{"compound": "monoclinic SbTeI (antimony telluride iodide)", "space_group": "C2/m", "method": "r2SCAN+rVV10", "electrons per atom (filled shells, Sb 5s)": 1.9, "band centre from the valence band top (filled shells, Sb 5s) [eV]": -8.54, "electrons per atom (filled shells, Sb 5p)": 2.7, "electrons per atom (filled shells, Te 5s)": 1.9, "band centre from the valence band top (filled shells, Te 5s) [eV]": -10.79, "electrons per atom (filled shells, Te 5p)": 4.1}
{"compound": "triclinic C8H10ClN3O2", "space_group": "P-1", "method": "r2SCAN+rVV10", "electrons per atom (filled shells, C 2p)": 2.5, "band centre from the valence band top (filled shells, C 2p) [eV]": -5.28, "electrons per atom (filled shells, H 1s)": 0.6, "band centre from the valence band top (filled shells, H 1s) [eV]": -6.26, "electrons per atom (filled shells, O 2p)": 4.7, "band centre from the valence band top (filled shells, O 2p) [eV]": -2.70}
{"compound": "orthorhombic RbAu2PS4", "space_group": "I222", "method": "r2SCAN+rVV10", "electrons per atom (filled shells, Rb 4p)": 6.0, "band centre from the valence band top (filled shells, Rb 4p) [eV]": -10.72, "electrons per atom (filled shells, Au 5d)": 9.6, "band centre from the valence band top (filled shells, Au 5d) [eV]": -3.31, "electrons per atom (filled shells, P 3p)": 2.8, "electrons per atom (filled shells, S 3p)": 4.6}
{"compound": "triclinic CuSb2F12 (copper(II) hexafluoroantimonate)", "space_group": "P-1", "method": "r2SCAN+U+rVV10", "electrons per atom (filled shells, F 2p)": 5.6, "band centre from the valence band top (filled shells, F 2p) [eV]": -2.22}
{"compound": "orthorhombic NaLa2CuS4 (sodium lanthanum copper sulfide)", "space_group": "Cmcm", "method": "r2SCAN+rVV10", "electrons per atom (filled shells, La 5d)": 1.9, "electrons per atom (filled shells, La 4f)": 0.2, "band centre from the valence band top (filled shells, La 4f) [eV]": -1.66, "electrons per atom (filled shells, Cu 3d)": 9.7, "band centre from the valence band top (filled shells, Cu 3d) [eV]": -1.53, "electrons per atom (filled shells, S 3p)": 4.8}
{"compound": "tetragonal Sc2MgRuC (scandium magnesium ruthenium carbide)", "space_group": "P4/mmm", "method": "DFT (r2SCAN)", "electrons per atom (filled shells, Sc 3d)": 1.9, "band centre from the Fermi level (filled shells, Sc 3d) [eV]": -1.99, "electrons per atom (filled shells, Ru 4d)": 7.2, "band centre from the Fermi level (filled shells, Ru 4d) [eV]": -2.67, "electrons per atom (filled shells, C 2p)": 3.4, "band centre from the Fermi level (filled shells, C 2p) [eV]": -3.95}
{"compound": "orthorhombic RbSeO3F", "space_group": "Pnma", "method": "DFT (r2SCAN)", "electrons per atom (filled shells, F 2p)": 5.5, "band centre from the valence band top (filled shells, F 2p) [eV]": -3.88}
{"compound": "trigonal CsIrZnH6 (cesium iridium zinc hydride)", "space_group": "P312", "method": "DFT (r2SCAN)", "electrons per atom (filled shells, H 1s)": 1.3, "band centre from the valence band top (filled shells, H 1s) [eV]": -3.15}
{"compound": "tetragonal AgSn2Se4 (silver tin selenide)", "space_group": "I-4", "method": "r2SCAN+rVV10", "electrons per atom (filled shells, Ag 4d)": 9.8, "band centre from the Fermi level (filled shells, Ag 4d) [eV]": -4.16, "electrons per atom (filled shells, Sn 5s)": 1.5, "band centre from the Fermi level (filled shells, Sn 5s) [eV]": -7.95, "electrons per atom (filled shells, Sn 5p)": 2.0, "electrons per atom (filled shells, Se 4p)": 4.5}
{"compound": "tetragonal MoCoGa intermetallic", "space_group": "I4mm", "method": "DFT (r2SCAN)", "electrons per atom (filled shells, Ga 4p)": 2.3, "band centre from the Fermi level (filled shells, Ga 4p) [eV]": -4.16}
{"compound": "RhPd2Cu", "space_group": "R3m", "method": "DFT (r2SCAN)", "electrons per atom (filled shells, Rh 4d)": 8.2, "band centre from the Fermi level (filled shells, Rh 4d) [eV]": -2.64, "electrons per atom (filled shells, Pd 4d)": 9.3, "band centre from the Fermi level (filled shells, Pd 4d) [eV]": -2.86, "electrons per atom (filled shells, Cu 3d)": 9.8, "band centre from the Fermi level (filled shells, Cu 3d) [eV]": -2.22}
{"compound": "orthorhombic La2Pt5Cu5 intermetallic", "space_group": "Pmmm", "method": "DFT (r2SCAN)", "electrons per atom (filled shells, La 5d)": 2.1, "band centre from the Fermi level (filled shells, La 5d) [eV]": -3.43, "electrons per atom (filled shells, La 4f)": 0.2, "band centre from the Fermi level (filled shells, La 4f) [eV]": -2.49, "electrons per atom (filled shells, Pt 5d)": 9.1, "band centre from the Fermi level (filled shells, Pt 5d) [eV]": -3.38}
{"compound": "C16H14BN6Tl", "space_group": "P21", "method": "r2SCAN+rVV10", "electrons per atom (filled shells, Tl 6s)": 1.9, "band centre from the valence band top (filled shells, Tl 6s) [eV]": -2.71, "electrons per atom (filled shells, Tl 6p)": 0.7, "band centre from the valence band top (filled shells, Tl 6p) [eV]": -1.68, "electrons per atom (filled shells, B 2p)": 2.1, "band centre from the valence band top (filled shells, B 2p) [eV]": -2.92}
{"compound": "triclinic NaPH", "space_group": "P1", "method": "DFT (r2SCAN)", "electrons per atom (filled shells, P 3p)": 3.9, "band centre from the valence band top (filled shells, P 3p) [eV]": -2.26, "electrons per atom (filled shells, H 1s)": 1.0, "band centre from the valence band top (filled shells, H 1s) [eV]": -6.32}
{"compound": "monoclinic LiAm2RuO6 (lithium americium ruthenium oxide)", "space_group": "P21/c", "method": "DFT (r2SCAN)", "electrons per atom (filled shells, O 2p)": 4.8, "band centre from the valence band top (filled shells, O 2p) [eV]": -3.92}
{"compound": "rhombohedral Ca2YSbO6", "space_group": "R-3", "method": "DFT (r2SCAN)", "electrons per atom (filled shells, Y 4d)": 1.3, "band centre from the valence band top (filled shells, Y 4d) [eV]": -2.20, "electrons per atom (filled shells, Sb 5s)": 0.7, "band centre from the valence band top (filled shells, Sb 5s) [eV]": -7.01, "electrons per atom (filled shells, Sb 5p)": 1.1, "band centre from the valence band top (filled shells, Sb 5p) [eV]": -3.86}
{"compound": "orthorhombic Hf3NiSb7 (hafnium nickel antimonide)", "space_group": "Pnma", "method": "DFT (r2SCAN)", "electrons per atom (filled shells, Sb 5p)": 3.4, "band centre from the Fermi level (filled shells, Sb 5p) [eV]": -3.35}
{"compound": "tetragonal Ca2AgAl intermetallic", "space_group": "P4/mmm", "method": "DFT (r2SCAN)", "electrons per atom (filled shells, Ag 4d)": 9.9, "band centre from the Fermi level (filled shells, Ag 4d) [eV]": -4.80, "electrons per atom (filled shells, Al 3p)": 3.1, "band centre from the Fermi level (filled shells, Al 3p) [eV]": -1.24}
{"compound": "monoclinic K4Ru2H7P4O18", "space_group": "P21/c", "method": "DFT (r2SCAN)", "electrons per atom (filled shells, P 3p)": 1.1, "band centre from the valence band top (filled shells, P 3p) [eV]": -7.19, "electrons per atom (filled shells, O 2p)": 5.0, "band centre from the valence band top (filled shells, O 2p) [eV]": -5.08}
{"compound": "C11H11FN2OS", "space_group": "P-1", "method": "r2SCAN+rVV10", "electrons per atom (filled shells, N 2p)": 3.5, "band centre from the valence band top (filled shells, N 2p) [eV]": -5.87, "electrons per atom (filled shells, S 3p)": 4.4, "band centre from the valence band top (filled shells, S 3p) [eV]": -1.27, "electrons per atom (filled shells, F 2p)": 5.2, "band centre from the valence band top (filled shells, F 2p) [eV]": -6.16}
{"compound": "LiPbYS3", "space_group": "C2/m", "method": "DFT (r2SCAN)", "electrons per atom (filled shells, Pb 6s)": 1.9, "band centre from the valence band top (filled shells, Pb 6s) [eV]": -6.86, "electrons per atom (filled shells, Pb 6p)": 1.4, "electrons per atom (filled shells, Y 4d)": 1.8, "electrons per atom (filled shells, S 3p)": 4.9, "band centre from the valence band top (filled shells, S 3p) [eV]": -2.10}
{"compound": "orthorhombic Y2PdS (yttrium palladium sulfide)", "space_group": "Cmcm", "method": "DFT (r2SCAN)", "electrons per atom (filled shells, Y 4d)": 2.0, "band centre from the Fermi level (filled shells, Y 4d) [eV]": -2.83, "electrons per atom (filled shells, Pd 4d)": 9.3, "band centre from the Fermi level (filled shells, Pd 4d) [eV]": -3.36, "electrons per atom (filled shells, S 3p)": 4.7, "band centre from the Fermi level (filled shells, S 3p) [eV]": -5.23}
{"compound": "monoclinic BaBSe3", "space_group": "C2/m", "method": "r2SCAN+rVV10", "electrons per atom (filled shells, Ba 5p)": 6.0, "band centre from the Fermi level (filled shells, Ba 5p) [eV]": -12.74, "electrons per atom (filled shells, B 2p)": 2.3, "electrons per atom (filled shells, Se 4p)": 4.6, "band centre from the Fermi level (filled shells, Se 4p) [eV]": -2.49}
{"compound": "monoclinic CuSO3", "space_group": "C2/m", "method": "r2SCAN+rVV10", "electrons per atom (filled shells, Cu 3d)": 9.3, "band centre from the valence band top (filled shells, Cu 3d) [eV]": -2.43, "electrons per atom (filled shells, S 3p)": 2.1, "band centre from the valence band top (filled shells, S 3p) [eV]": -5.81, "electrons per atom (filled shells, O 2p)": 4.9, "band centre from the valence band top (filled shells, O 2p) [eV]": -4.46}